Compound & Functional & Remark & Log10 of the desorption rate constant in s⁻¹ (200 °C) & Log10 of the desorption rate constant in s⁻¹ (300 °C) & Log10 of the desorption rate constant in s⁻¹ (400 °C) \\
\hline
SiCl$_3$OH adsorbate on Mo$_5$Si$_3$(110), Si-terminated & detailed balance with unit sticking on rev-vdW-DF2 & this method missed its lab check on binding energies & 12.1 & 12.9 & 13.4 \\
(CH3)2NNH2 adsorbed on the nitrogen-terminated (10-11) face of epsilon-phase TaN & detailed balance with unit sticking on rev-vdW-DF2 & this method missed its lab check on binding energies & -3.0 & 0.6 & 3.1 \\
Al(CH$_3$CH(CH$_2$)CH$_3$)2I adsorbed on the Al-terminated Al$_3$Ta(110) surface & detailed balance with unit sticking on optB88-vdW//rev-vdW-DF2 & the same calculation in rev-vdW-DF2 missed its lab check on binding energies; some starts fell apart, so it may be short-lived & 1.4 & 4.5 & 6.6 \\
CH$_3$CH$_2$CH$_3$* on Si-terminated t-MoSi$_2$(112) & detailed balance with unit sticking on optB88-vdW//rev-vdW-DF2 & the same calculation in rev-vdW-DF2 missed its lab check on binding energies & 11.3 & 11.8 & 12.2 \\